Calculated properties

r2SCAN run on LaYCrN4 in P21/m finished: distance to the convex hull = 44 meV per atom, atomisation energy per atom = 5.70 eV/atom, density = 5.52 g cm⁻³
r2SCAN run on La4PdAgAu2 in R-3m finished: color coordinate L* = 78, colour parameter a* = -6, b* coordinate in CIELAB colour space = 11, C*ab = 12
r2SCAN run on CrFeIr6 in P4/mmm finished: magnetization M = 0.28 μB per atom
r2SCAN run on Sc4AuCSb in Cmcm finished: scandium 3d occupation number per atom = 1.8, EF-referenced center of mass of the occupied Sc 3d partial DOS = -2.20 eV, gold 5d occupation number per atom = 9.6, EF-referenced center of mass of the occupied Au 5d partial DOS = -4.85 eV, carbon 2p occupation number per atom = 3.5, EF-referenced center of mass of the occupied C 2p partial DOS = -2.63 eV
r2SCAN run on Ca6AgZn in I4/mmm finished: plasma frequency = 4.02 eV, rms electron group velocity at EF = 4.62 ×10⁵ m/s, ρ0 × λ = 15.7 ×10⁻¹⁶ Ω m², smallest principal plasma frequency = 3.98 eV, highest plasma frequency ωp in any direction = 4.12 eV, product of resistivity and electron mean free path along the most favourable axis = 14.4 ×10⁻¹⁶ Ω m²
r2SCAN+rVV10 run on C8H14N4OS in P-1 finished: cell volume per atom = 8.9 A^3/atom
r2SCAN run on NaLiHgO2 in P3m1 finished: electron DOS mass mde = 0.20 m_e, NC (300 K) = 2.2e+18 cm^-3, effective hole mass = 4.8 m_e, mh* (DOS) = 7.4 m_e, valence band effective density of states Nv at 300 K = 5e+20 cm^-3, ΔE(VB1–VB2) = 0.00 eV
r2SCAN run on Mn3RhPt4 in Cmmm finished: electronic density of states at the Fermi level N(EF) = 0.59 per eV per atom
r2SCAN run on K3Pu(PO4)2 in P21/m finished: hole effective mass along the b axis = 22 m_e
r2SCAN+rVV10 run on CsCdPbAs2 in C2/m finished: formation energy per atom = -0.36 eV/atom
r2SCAN run on GdPtSn in P-62m, 155Gd Mössbauer spectroscopy finished: isomer shift δ at the Gd site referred to a source embedded in SmPd3 = 0.41 mm/s, e²qQ for Gd = 2.80 mm/s, principal component of the electric field gradient at the gadolinium site = 6.37 ×10²¹ V/m², Gd-site field-gradient asymmetry parameter = 0.37
r2SCAN run on La3Zn4Al2 in C2/m finished: (ρλ)_max (worst transport axis) = 32.3 ×10⁻¹⁶ Ω m², current spin polarization = 25 %
r2SCAN run on La7Rh2Ge2 in Imm2 finished: partial DOS of La 5d states at EF per eV and La atom = 0.88, partial DOS of La 4f states at EF per eV and La atom = 0.085, partial DOS of Rh 4d states at EF per eV and Rh atom = 0.25, partial DOS of Ge 4s states at EF per eV and Ge atom = 0.013, partial DOS of Ge 4p states at EF per eV and Ge atom = 0.17
r2SCAN run on Fe2NiB in Pnma finished: normalized volume derivative of the magnetic moment, (V/M)(dM/dV) = 0.87, bulk modulus (K) = 201 GPa
r2SCAN run on YScZn2 in P4/mmm finished: principal component of the electric field gradient at the yttrium site = -1.12 ×10²¹ V/m², Y-site field-gradient asymmetry parameter = 0.00, principal component of the electric field gradient at the scandium site = 0.26 ×10²¹ V/m², Sc-site field-gradient asymmetry parameter = 0.00, magnitude of the Sc quadrupole coupling constant = 1.36 MHz, highest pure quadrupole resonance frequency of scandium = 0.292 MHz
r2SCAN+rVV10 run on K2TcCl6 (potassium hexachlorotechnetate(IV)) in Fm-3m finished: cell volume per atom = 25.4 A^3/atom
r2SCAN run on Pd6Ag5Bi in Immm finished: interband contribution to ε2 at 3 eV = 9.1, interband contribution to ε2 at 5 eV = 5.0
r2SCAN+rVV10 run on Sr8Bi4OF2 in I4/mmm finished: electron effective mass in the ab plane = 0.38 m_e, electron mass parallel to the c-axis = 6.8 m_e
r2SCAN run on Sr2RhPtZn in Imm2 finished: average QTAIM atomic volume of Sr = 19.3 Å^3, average QTAIM atomic volume of Rh = 26.9 Å^3, average QTAIM atomic volume of Pt = 29.7 Å^3, average QTAIM atomic volume of Zn = 19.5 Å^3
HSE06 run on Sr3Fe2O5 in Immm finished: calculated minimum direct band gap = 2.38 eV
r2SCAN run on Mg4Pt15In in P4/mmm finished: platinum 5d occupation number per atom = 9.0, EF-referenced center of mass of the occupied Pt 5d partial DOS = -3.28 eV, indium 5s occupation number per atom = 1.2, EF-referenced center of mass of the occupied In 5s partial DOS = -6.29 eV, indium 5p occupation number per atom = 2.1, EF-referenced center of mass of the occupied In 5p partial DOS = -4.73 eV
r2SCAN shifted to the HSE06 gap run on CaAgF4 in I4/mcm finished: n⊥c (λ = 589 nm) = 1.64, real part of the refractive index for E ∥ c at 589 nm = 1.78
r2SCAN+rVV10 shifted to the HSE06 gap run on Rb3La3CeS8 in R-3m finished: n∞ = 2.10, optical dielectric constant = 4.42, 589 nm refractive index = 2.22, zero-frequency electronic birefringence Δn(0) = 0.164, birefringence at a wavelength of 589 nm = 0.224, direct absorption edge (α = 1 μm⁻¹) = 2.81 eV
r2SCAN run on Eu2Zn2O2SeS in P3m1 finished: calculated energy gap = 0.00 eV